{"compound": "bare β-Si3N4(0001)", "system": "F atom (bonded to C; one of 2 alike) of intact adsorbed CHF3, coverage 0.67 per nm²", "method": "HSE06 ΔSCF on r²SCAN+rVV10 geometries", "remark": "not checked against measurements; the surface is metastable, as it has a lower form; at best metastable, as a reacted form is lower; less sure, as electrons probably drifted into a level that the hole pulls down", "F 1s BE shift (reference: F attached to C in CHF3 vapor) [eV]": 0.59}
{"compound": "SiO2(101) (α-cristobalite, 4.9 F nm⁻²)", "system": "F atom (in CF2; bonded to C; one of 2 alike) of reacted CF2 (turned into CF3 (with F from the slab, on Si)), adsorbed at a surface density of 0.61 × 10¹⁴ per cm²", "method": "PBEsol ΔSCF on r²SCAN+rVV10 geometries", "remark": "not checked against measurements; other products may be lower", "F 1s BE shift (reference: F attached to C in CF2 vapor) [eV]": -1.89}
{"compound": "bare Co(0001)", "system": "F atom (bonded to C; one of 3 alike) of intact adsorbed CF3COOH, coverage 1.19 per nm²", "method": "RPBE ΔSCF on r²SCAN+rVV10 geometries", "remark": "not checked against measurements", "ΔBE(F 1s) vs. F bonded to C in CF3COOH(g) (adsorbate-free surface work function Φ added) [eV]": -2.07}
{"compound": "pristine (010) facet of β-phase Ga2O3", "system": "F atom (in F4Mo; bonded to Mo, and to Ga of the surface; F-Mo 2.15 Å, F-surface Ga 1.87 Å) of reacted MoF6 (split into F4Mo (on Ga and O) and 2 × F (on Ga)), adsorbed at a surface density of 0.73 × 10¹⁴ per cm²", "method": "PBEsol ΔSCF on r²SCAN+rVV10 geometries", "remark": "not checked against measurements; the surface is metastable, as it has a lower form; other products may be lower", "F 1s BE shift (reference: F attached to Mo in MoF6 vapor) [eV]": -1.82}